Simulation summary

r²SCAN+rVV10 predicts that Ba2BiSb2 (Immm, no. 71) has an absorption cross section per unit volume of a small sphere in water from 400 to 700 nm of 13 μm²/μm³ and an absorption cross section per unit volume of a small sphere in water from 700 to 1350 nm of 4.0 μm²/μm³.
r2SCAN predicts that Na2MgTeS4 (Imma, no. 74) has a computed SOC-corrected minimum direct gap of 1.31 eV.
r2SCAN predicts that Nb2Ru3Si2 (R3m) has a formation energy relative to the convex hull of 45 meV per atom, an E_coh of 6.47 eV atom⁻¹ and a crystal density of 8.44 g/cc.
r2SCAN gives Cr2AsSe (P-6m2) a Re εr at 633 nm wavelength of 5.9 and an imaginary part of the dielectric function at 633 nm of 8.1.
r2SCAN predicts that Au2F (C2, no. 5) has a density of electronic states at εF of 0.26 per eV per atom.
r²SCAN+rVV10 predicts that Bi3As (R3m) has an As 4p electron count per atom (filled states) of 3.5 and an As 4p-band center vs. EF (occupied states) of -2.91 eV.
r²SCAN+U predicts that Mg14CoCrO16 (Pmmm, no. 47) has a ⟨V_Bader⟩(Mg) of 4.5 Å³, a ⟨V_Bader⟩(Co) of 10.0 Å³, a ⟨V_Bader⟩(Cr) of 8.1 Å³ and a ⟨V_Bader⟩(O) of 13.7 Å³.
r²SCAN+rVV10 gives FrAgZrSe3 (Cmcm, no. 63) a minimum Ag–Se interatomic distance of 2.56 Å, a minimum Zr–Se interatomic distance of 2.75 Å and a minimum Fr–Se interatomic distance of 3.64 Å.
r2SCAN gives weberite-type Gd3NbO7 (Cmcm, no. 63) a Gd 5d electron count per atom (filled states) of 1.1, a gadolinium 5d band centre (filled states only, valence band top at zero) of -2.67 eV, a Gd 4f electron count per atom (filled states) of 7.1, a gadolinium 4f band centre (filled states only, valence band top at zero) of -2.54 eV, a Nb 4d electron count per atom (filled states) of 2.5 and a niobium 4d band centre (filled states only, valence band top at zero) of -4.10 eV.
r2SCAN gives Ba2Pt9Ga16 (Immm, no. 71) a Ba 5p electron count per atom (filled states) of 5.9, a Ba 5p-band center vs. EF (occupied states) of -13.30 eV, a Pt 5d electron count per atom (filled states) of 9.0, a Pt 5d-band center vs. EF (occupied states) of -3.83 eV, a Ga 4s electron count per atom (filled states) of 1.1 and a Ga 4s-band center vs. EF (occupied states) of -6.68 eV.
r2SCAN gives CaN (C2/m, no. 12) a conduction-band effective mass of 1.40 m_0.
r2SCAN predicts that Cu10Hg3Zn2Sn5S20 (C2, no. 5) has a formation energy relative to the convex hull of 8 meV per atom, an E_coh of 3.43 eV atom⁻¹, a crystal density of 5.22 g/cc and an E_form (SOC) of -0.459 eV atom⁻¹.